NH3* → NH2* + H*, Ru(10-15), 1.2 chd nm⁻² precoverage, 1.69 nm² cell, chd: 1,3-cyclohexadiene | rev-vdW-DF2 | r(N···H) of the scissile bond in the transition structure: 1.41 Å | absolute value of the transition-state imaginary frequency, frozen slab: 1171 cm⁻¹ | q_ads(TS), net Bader charge: -0.15 e | ΔZPE‡ (forward): -0.17 eV
the reaction Al(CH3)2Cl* → Al(CH3)Cl* + CH3* on Al-terminated θ-CuAl2(001) precovered with 2.2 Me-amd per nm², 1.83 nm² cell, Me-amd: N,N'-dimethylacetamidinate | harmonic transition-state theory on RPBE//rev-vdW-DF2 (remark: the layer rearranges into a lower form than its reference; the layer has a lower arrangement that the search missed; the barrier may be too high, as the path starts above the reactants' lowest state; counts from the reactant's rearranged layer; the top may be too high, as its layer is in a higher form than the reactant's; may be too fast, as any rise to the separated fragments isn't counted) | log10(k_1/s⁻¹), forward step, T = 200 °C: -1.0 | log10(k_1/s⁻¹), forward step, T = 300 °C: 1.4 | log10(k_1/s⁻¹), forward step, T = 400 °C: 3.1
hydroxylated monoclinic HfO2(-111), with 2.3 terminal OH, 2.3 bridging OH and 2.3 H2O per nm², one impact of a neutral 25 eV Ar atom, incident along the normal, aimed at a point 0.1 Å from the highest Hf atom, on a line that passes 1.78 Å from O 1.0 Å below the top and 0.10 Å from Hf 2.1 Å below the top, slab at 0 K, at the moment of the greatest force on the projectile | r2SCAN+rVV10 on r2SCAN geometries (remark: not checked against measurements; one trajectory, not a mean) | potential energy referenced to the undisturbed surface and a distant projectile: 19.91 eV
Ga-Zn-O in the amorphous phase (Ga:Zn at. ratio 1:2), O atom (bonded to 1 Ga and 2 Zn; 2.96 Å from the defect) at interstitial H (charge -1; as a hydroxyl; nearest metals Zn at 2.5 Å, Zn at 2.6 Å, Ga at 2.7 Å, Zn at 2.7 Å and Ga at 2.7 Å) | LAK on r2SCAN geometries (remark: such values missed their lab check; a learned potential made the glass; metals trap two of the electrons, and in HSE06 such forms are almost never as stable as charge +1; includes a lasting rearrangement of the glass) | C_Q(¹⁷O): -3.56 MHz
zinc-blende indium antimonide (F-43m, no. 216), Ir substituting for In (Ir_In) | hybrid DFT (HSE06) (remark: this method missed its lab check) | max. stable charge state q: 1 e | lowest thermodynamically stable charge state: 0.00 e
clean Cu(111) surface, Al atom (bonded to C, and to 3 Cu of the surface) of intact adsorbed AlMe, at a coverage of 1.14/nm² | r2SCAN ΔSCF on r2SCAN+rVV10 geometries (remark: its lab check passed, but had no case like this; its calibration, in a metal, may not carry over) | Al 2p3/2 core-level binding energy (CLBE, Fermi-level reference, aligned to one measured peak): 72.73 eV
Hf0.5Zr0.5O2 in the antipolar Pbca structure, dual-substituted on the cation sublattice with 12.5% Al and 6.25% Mo, zero stress, one Hf13Zr13Al4Mo2O64 special quasirandom structure (SQS) | HSE06 on r2SCAN+rVV10 geometries (remark: not checked against measurements) | E_HOMO − E_HOMO(polar Pca2_1 phase), anion-aligned: 0.04 eV | CBO with respect to the polar Pca21 phase, aligned at the anions: 0.09 eV
4H-SiC(000-1) (top C atoms each bonded to one H) after replacing 1.0 H/nm² with Cl, simulation cell with a 0.98 nm² cross-section parallel to the surface | r2SCAN+rVV10 (remark: on the hexagonally stacked one of this polytype's two terraces) | back-bond scission count per cell: 0
beta-gallium(III) oxide, Ca–vacancy complex (Ca_Ga–V_Ga), charge -1, spin 1/2, on the Ga site with 4 O at a mean 1.84 Å and the Ga site with 6 O at a mean 2.00 Å, about C1 symmetry, nucleus: Ga with 4 O at 1.80 to 1.97 Å, 2.71 Å from the atom with the most spin | hybrid DFT (HSE06) | ⁶⁹Ga quadrupole coupling constant: 47.2 MHz | EFG asymmetry (V_xx − V_yy)/V_zz: 0.87 | Voronoi atomic spin population ρ: -0.003 electrons | atomic s spin population ρ_s (PAW sphere): -0.002 electrons | N_p↑ − N_p↓ in the atom's PAW sphere: -0.005 electrons | integrated d spin density inside the atomic PAW sphere: 0.002 electrons
formation of [Y(C6H4O2)2(H2O)4]⁻ from [Y(C6H4O2)(H2O)7]⁺ and C6H4O2²⁻ in aqueous solution with release of 3 H2O, ligand, in any protonation state: catecholate | ωB97M-V/SMD//B3LYP-D4 with no outer waters (remark: this method missed its lab check; the method's mean absolute error on like measurements is 9.3 log units) | log stability constant (log₁₀ K) at 25 °C: 22.1 | standard molar Gibbs energy of reaction at 25 °C: -126.0 kJ mol⁻¹
reaction AlH3(N(CH3)3)* → AlH2(N(CH3)3)* + H* on Al-terminated Al3Ti(110) precovered with 17.9 Ti per nm², 1.4 nm² of surface per periodic cell | optB88-vdW//rev-vdW-DF2 (remark: the same calculation in rev-vdW-DF2 missed its lab check on clean surfaces' barriers; the program warned about an electronic state; an adsorbed state may be short-lived; it may split as it lands; the surface itself rearranges) | activation energy (E_a) relative to the adsorbed reactant state: 0.03 eV
AlN:C (P63mc, [C] = 1.3×10²¹ cm⁻³, 2.78% of Al sites), neutral dopants in periodic images, cell of undoped host at r2SCAN, C_s, no SOC | LAK on r2SCAN geometries (remark: not checked against measurements) | valence-band shift ΔE_v relative to the undoped crystal, aligned at the host cores: 0.048 eV | remaining spectral weight at the top of the valence band: 80 % | C-projected weight of the valence-band edge: 0.1 % | valence band edge spin splitting (minority minus majority): 0.004 eV
Mg replacing In near the interface of an amorphous HfO2 layer on amorphous In3GaZn2O8, interface 2, depth 1.1 Å into a-In3GaZn2O8, 6 oxygen neighbors | HISS (remark: one site in one model; a metastable level in HSE06; not converged with the cell's size; the same calculation in HSE06 missed its lab check) | trap energy E_T − E_V for the 0/-1 transition, with respect to the a-In3GaZn2O8 valence band: 1.54 eV
second intermediate in the aqueous cleavage of the Ti-N bond of Ti(OOH)(OH)2-NHTi(OH)3 (a cluster model of titanium nitride in peroxide) by H2O2 (keeping its O-O bond), 3 further explicit waters, etchant at 1 mol/L, a path on which the metal first binds the new group; at this point: with the bond whole and a new group other than water on the metal | ωB97M-V/SMD//B3LYP-D4 | Wiberg bond index (WBI) for the Ti-N bond to the departing group: 0.41 | IAO atomic charge at the Ti centre: 1.43 e | net atomic charge of the leaving N from IAO population analysis: -0.91 e
Ga-Zn-O in the amorphous phase (Ga:Zn at. ratio 2:1), Ga atom (neighbours O at 1.83, 1.86 and 1.87 Å; H at 1.57 Å; nearest metal Ga at 2.98 Å; 1.57 Å from the defect) at an O vacancy holding one H (charge -1; as H on metal; the missing O was bonded to 2 Ga and 1 Zn; nearest metals Ga at 1.7 Å, Zn at 2.0 Å, Ga at 2.5 Å, Zn at 3.0 Å and Ga at 3.1 Å) | DFT (r2SCAN) (remark: such values missed their lab check; a learned potential made the glass; metals trap two of the electrons) | gallium-71 quadrupolar coupling C_Q: 15.8 MHz | electric-field-gradient (EFG) asymmetry η: 0.63
cyclo[CH2CH2CH2CHCH2CH2CHCH]* → cod* + H* on Rh(100), cod: 1,5-cyclooctadiene | RPBE//rev-vdW-DF2 (remark: not checked against measurements) | Δ_rE for separately adsorbed species: -0.26 eV
Pr-doped m-Hf0.5Zr0.5O2 (P21/c), 6.25 cat% Pr, with 1.56% compensating O vacancies, zero stress, one Hf15Zr15Pr2O63 special quasirandom structure (SQS) | r2SCAN+rVV10 | monoclinic cell angle: 98.8 degrees | cell volume normalized per cation site: 35.30 Å^3
bare Co(0001) surface, ordered monolayer of the carboxylic acid C13H10O2 (R-COOH → RCOO* + ½ H2, R = biphenyl-4-yl), coverage 4.76 molecules nm⁻², 2 per surface cell | r2SCAN+rVV10 on rev-vdW-DF2 geometries (remark: not checked against measurements) | SAM formation energy per molecule vs the unfunctionalized surface and gas-phase precursor (negative if exothermic): -1.82 eV | substrate workfunction (WF) before SAM deposition: 5.13 eV
amorphous TiO2, reaction Ti-O + HBr → Ti-Br + H-O of one molecule with one Ti-O bond, at one 1.77 Å bond picked as typical, with the attacked Ti bonded to 6 O, and the leaving O to 2 Ti at an angle of 155° to the bond, before the molecule comes | r2SCAN+rVV10 (remark: a learned potential made the glass) | QTAIM charge of the attacked Ti center: 2.29 e | Bader charge of the leaving oxygen: -1.10 e
alpha-aluminum oxide, Ge–Y complex (Ge_Al–Y_Al), charge +1, atom: Y with 9 O at 2.05 to 2.99 Å, part of the defect | DFT (r2SCAN) | Y Bader charge q (ground state): 2.18 e
Si0.5Ge0.5(001)/SiO2 heterostructure with the Si0.5Ge0.5 epitaxially strained to Si, Si atom (bonded to 3 O at 1.62 to 1.65 Å and 1 Si at 2.56 Å; 1.3 Å from the defect's centre; 1.7 Å into the amorphous SiO2 from the interface) at an O vacancy (charge 0; 2.2 Å into the amorphous SiO2 from the interface) in a stack | HSE06 ΔSCF (remark: atoms' shifts narrowly missed their lab check; one small model of the interface; the alloy is an ordered stand-in; the frozen core made Si's shifts 12% too large in test molecules) | Si 2p core-level shift (CLS) referenced to the same atom in the defect-free cell: -0.54 eV
aqueous oxidation of the Si-Si bond of SiH(OH)2-SiH3 (a silicon cluster model) by H2O2 with F⁻, multi-step oxidation pathway, 3 extra explicit waters, 1 mol L⁻¹ pre-associated etchant | ωB97M-V/SMD//B3LYP-D4 (remark: this method missed its lab check) | contribution of the gas-phase electronic energy to Δ‡G at T = 25 °C: -77.8 kJ mol⁻¹ | ΔΔG‡_solv (continuum model, 25 °C): 87.4 kJ mol⁻¹ | ZPE part of the Gibbs barrier (25 °C): 0.1 kJ mol⁻¹ | thermal enthalpy term in the activation free energy at 25 °C: -1.9 kJ mol⁻¹ | −TΔS‡ at 25 °C: 55.2 kJ mol⁻¹
rutile GeO2 (P42/mnm), N on O's site next to interstitial H, charge 0, Cs symmetry, local vibrational mode: the highest of 3, mainly a stretch of N-H | HSE06 at r2SCAN's lattice | harmonic vibrational wavenumber: 3449 cm⁻¹
the aqueous oxidation of the Si-Ge bond of Si(GeH3)(OH)2-GeH3 (a cluster model of SiGe) by H2O2, 2 further explicit waters, etchant at 1 mol/L, multistep oxidation | ωB97M-V/C-PCM//B3LYP-D4 (remark: this method missed its lab check; a lower path may exist; ωB97M-V's barriers for Ge and SiGe are far above those from measured etch rates) | Gibbs energy of activation at 25 °C taken as the largest increase from the reactants or any preceding minimum: 100.7 kJ mol⁻¹ | log10 of the Eyring rate constant per bond (s⁻¹) at 25 °C and 1 M etchant: -4.9
reaction Ti(CH3CH(CH3)O)4* → Ti(CH3CH(CH3)O)3* + CH3CH(CH3)O* on Si-terminated C54-TiSi2(111) precovered with 13.2 H per nm², 1.82 nm² of surface per periodic cell | rev-vdW-DF2 (remark: this method missed its lab check on clean surfaces' barriers; the layer has a lower arrangement that the search missed; the saddle has no imaginary mode on a rigid slab; the surface itself rearranges; the search may have missed a lower arrangement of the layer; may include a further rebuilding of the surface; any barrier to entering the layer is left out) | E_TS − E(gas-phase reactant): -0.50 eV
α-cristobalite SiO2(101) surface with 4.9 single silanol groups per nm², band of the symmetric C-H stretch of CH3 bonded to C (3 modes per cell) at the reacting site after the step O-HfCl3* + tBuOH → O-HfCl2(OtBu)* + HCl (earlier: HfCl4 binds at O-H and loses Cl as HCl), cell covering 1.6 square nanometres | rev-vdW-DF2 (remark: not checked against measurements; the product may have lower forms) | infrared intensity per cell for polarization perpendicular to the surface: 3.6 km/mol
one additional S atom incorporated in an amorphous WN matrix, results from individual cells averaged | r2SCAN on a learned potential's geometries (remark: a learned potential made the glass; too high, as those sites weren't relaxed in DFT) | median relative site energy vs. the most stable site, other sites only: 3.79 eV
tetragonal (P42/nmc) Hf0.5Zr0.5O2:Ho with Ho at a cation-site fraction of 12.5% and compensating V_O at an O-site fraction of 3.12%, zero stress, one Hf14Zr14Ho4O62 special quasirandom structure (SQS) | r2SCAN+rVV10 (remark: not checked against measurements) | one third of the trace of the optical dielectric tensor: 4.81
an O vacancy near the interface of SiO2 on Ge(001), 4.0 Å into the amorphous SiO2 from interface 2, at a site bonded to 2 Si | HISS (remark: one site in one model; shallow levels aren't counted) | defect charge stable across the Ge bandgap: 0.00 e
tungsten mononitride (Pm-3m, no. 221), Be interstitial migration | RPBE on r2SCAN geometries (remark: not checked against measurements) | 3D migration barrier: 5.65 eV | dissolution energy of Be at the rate-limiting saddle point (reference: bulk beryllium): 4.91 eV
In-Ga-O in the amorphous phase (In:Ga at. ratio 1:1), O atom (bonded to 1 In and 2 Ga; 3.27 Å from the defect) at an O vacancy holding one H (charge +1; as H on metal; the missing O was bonded to 3 Ga; nearest metals Ga at 1.7 Å, Ga at 2.0 Å, Ga at 2.3 Å, Ga at 3.3 Å and In at 3.5 Å) | DFT (r2SCAN) (remark: such values missed their lab check; a learned potential made the glass) | C_Q(¹⁷O): 5.60 MHz | electric-field-gradient (EFG) asymmetry η: 0.56
bixbyite indium(III) oxide (Ia-3, no. 206), Ga–N complex (Ga_In–N_O), charge +2, spin 1/2, on the In site with 6 O at a mean 2.19 Å, about C1 symmetry, nucleus: O with 1 N at 1.36 Å and 2 In at 2.26 to 2.34 Å, 1.36 Å from the atom with the most spin | hybrid DFT (HSE06) | ¹⁷O A-tensor eigenvalue of smallest magnitude: 14.7 MHz | principal component of A(¹⁷O) with the second-largest magnitude: 17.9 MHz | ¹⁷O principal hyperfine coupling constant (largest in magnitude): -98.4 MHz | core correction A_1c to the ¹⁷O Fermi-contact hyperfine coupling: 30.5 MHz